Computed values

Q: What does PET-OMat-S+D3(BJ) (machine-learned potential) give for MgCaSe2 in R-3m, rhombohedral?
A: The volume is 22.5 Å³ per atom.